Computed values

formula, space group, theory, remark, electron effective mass [m_e]
I1 O1 Rb3, "Pm-3m, #221", WC, -, 0.28
CsRbLi2I4, Imm2, DFT-PBEsol, -, 0.33
Cd5 Hg1 S4 Se2, "P3m1, #156", DFT-PBEsol, -, 0.06
Mo1 S3 Se3 W2, "Cm, #8", SCAN+rVV10, doubtful, 0.58
CaMgGe, P4/nmm, DFT-HSE06, -, 0.40
Sr4OSe3, P4/mmm, DFT-PBEsol, -, 0.42
As1 Br5 Cs1 Rb1, "Imm2, #44", DFT-r2SCAN, doubtful, 0.72
I2 O6 Rb1 Tl1, "Pm, #6", r2SCAN+rVV10, -, 0.48